* the reaction O2* → 2 O* on Rh(211) precovered with 1.7 acac per nm², 1.78 nm² cell, acac: acetylacetonate: rev-vdW-DF2 (remark: this method missed its lab check on clean surfaces' barriers; the clean surface's value is doubtful; the clean surface's cell may differ in width) energy of the transition state less that on the clean surface, both relative to the gas -0.10 eV